r²SCAN gives the complex formed by Al-site C and Al-site Ga in corundum (alumina) a (+2/+3) charge transition level above the VBM of -0.37 eV and a (+1/+2) charge transition level above the VBM of 0.04 eV.
r²SCAN with HSE06 band edges predicts that Cu on the Hg site in CuHg2GaS4 (I-4) (site 2b at 0 0 0.5) has a (−1/0) charge transition level above the VBM of 0.12 eV and a (−1/0) charge transition level below the CBM of 0.86 eV.
DD-RSH-CAM gives a vanadium vacancy in Ca2VO4Cl (Pbcm) (remark: further charges may be stable) a (−2/−1) charge transition level above the VBM of 4.33 eV, a (−2/−1) charge transition level below the CBM of 2.47 eV, a (−3/−2) charge transition level above the VBM of 5.08 eV, a (−3/−2) charge transition level below the CBM of 1.72 eV, a (−4/−3) charge transition level above the VBM of 5.40 eV and a (−4/−3) charge transition level below the CBM of 1.40 eV.
r²SCAN+rVV10 with HSE06 band edges gives Te vacancy in Bi4GeTe7 (P-3m1) (site 2d at 1/3 2/3 0.65) (remark: further charges may be stable) a (−2/0) charge transition level above the VBM of 0.69 eV and a (−2/0) charge transition level below the CBM of 0.27 eV.
r²SCAN+rVV10 with HSE06 band edges gives Sn vacancy in RbSn2Br5 (I4/mcm) (remark: further charges may be stable) a (−1/0) charge transition level above the VBM of 0.87 eV, a (−1/0) charge transition level below the CBM of 2.16 eV, a (−2/−1) charge transition level above the VBM of 1.01 eV and a (−2/−1) charge transition level below the CBM of 2.02 eV.
r²SCAN with HSE06 band edges gives a native Li interstitial in K2LiAlH6 (R-3m) a (0/+1) charge transition level above the VBM of 3.59 eV and a (0/+1) charge transition level below the CBM of 0.10 eV.
DD-RSH-CAM gives a native Ta interstitial in M-terbium tantalate (remark: further charges may be stable; 4f levels left out) a (+4/+5) charge transition level above the VBM of 3.56 eV, a (+4/+5) charge transition level below the CBM of 3.41 eV, a (+3/+4) charge transition level above the VBM of 3.82 eV, a (+3/+4) charge transition level below the CBM of 3.15 eV, a (+1/+3) charge transition level above the VBM of 4.45 eV and a (+1/+3) charge transition level below the CBM of 2.52 eV.
PBE0 predicts that the complex formed by a Ge vacancy and H in an interstitial position in α-quartz germanium dioxide (P3121) (remark: v_Ge–H_i(-3) may not be converged; v_Ge–H_i can rearrange into a lower defect) has a (−3/−1) charge transition level above the VBM of 4.56 eV.